{"formula": "Sr₂IrAuC", "sg": "P4/mmm", "xc": "PBEsol", "resistivity times mean free path, ρλ (in the basal plane) [10⁻¹⁶ Ω m²]": 51.48, "resistivity times mean free path, ρλ (along c) [10⁻¹⁶ Ω m²]": 7.882, "Poisson's ratio (Hill average)": 0.287, "longitudinal speed of sound in a polycrystal [km/s]": 3.827, "transverse speed of sound in a polycrystal [km/s]": 2.092, "elastic Debye temperature [K]": 246.5}
{"formula": "AgPbTeF", "sg": "P4/nmm", "case": "at 6 gigapascals", "xc": "PBEsol", "theoretical smallest direct gap [eV]": 1.532}
{"formula": "NbV2MoB4", "sg": "Amm2", "xc": "PET-MAD-S 1.6 (machine-learned potential)", "lowest optical phonon at the zone centre (negative if imaginary) [cm⁻¹]": 203.4}
{"formula": "Cu2CrBr6", "sg": "R-3", "xc": "PBEsol", "magnetic moment [μB/atom]": 0.44}
{"formula": "Y₃ScO₆", "sg": "R-3", "case": "uniaxially strained by -2% along [11-20]", "xc": "r2SCAN", "energy relative to the unstrained cell [meV/atom]": 3.432, "uniaxial stress, positive in tension [GPa]": -3.879}
{"formula": "Cd₆STe₅", "sg": "C222", "xc": "PBEsol", "lowest optical phonon at the zone centre (negative if imaginary) [cm⁻¹]": 32.63}
{"formula": "famatinite-type Cu₃AsSe₄", "case": "+3% shear deformation between [110] and [001]", "xc": "MS-B86bl", "theoretical band gap [eV]": 0.00, "experiment": "unstrained Cu3AsSe4 (I-42m): band gap 0.88 eV (298 K)"}
{"formula": "Cu2SnSiP4", "sg": "I-4", "xc": "PBEsol", "bulk modulus [GPa]": 92}
{"formula": "SrPbF₆", "sg": "R-3", "case": "+6.75% shear deformation between [1-100] and [11-20]", "xc": "r2SCAN", "remark": "doubtful: two programs disagree under PBEsol", "shear stress [GPa]": 0.512}
{"formula": "Ba₂ZnTeO₆", "sg": "Fm-3m", "xc": "PBEsol", "remark": "doubtful", "static dielectric constant": 20.1}
{"formula": "In₈P₄As₃Sb", "sg": "P3m1", "xc": "PBEsol", "bulk modulus [GPa]": 58}
{"formula": "Mg4SSe2Te", "sg": "P-4m2", "case": "+1.6% uniaxial strain along [110]", "xc": "HSE06", "theoretical band gap [eV]": 2.87}
{"formula": "HfSn₃S₆Se₂", "sg": "R-3m", "xc": "PBEsol", "elastic constant C33 [GPa]": 81.93, "elastic constant C44 [GPa]": 22.83, "Poisson's ratio (Hill average)": 0.244, "longitudinal speed of sound in a polycrystal [km/s]": 3.708, "transverse speed of sound in a polycrystal [km/s]": 2.158, "elastic Debye temperature [K]": 247.4}
{"formula": "CsRbK₂I₄", "sg": "P2/m", "xc": "HISS", "theoretical smallest direct gap [eV]": 5.219}
{"formula": "CaLu2AlO", "sg": "P4/mmm", "xc": "HSE12s", "density of states within about 0.2 eV of the Fermi level [states/eV per atom]": 0.425, "shear modulus (Hill average) [GPa]": 56.30, "Young's modulus (Hill average) [GPa]": 135.3, "elastic constant C11 [GPa]": 151.2, "elastic constant C12 [GPa]": 60.31, "elastic constant C13 [GPa]": 32.29}
{"formula": "SrGeV₂O₈", "sg": "C2/m", "xc": "mBEEF", "hole mass (harmonic mean over directions) [m_e]": 1.979}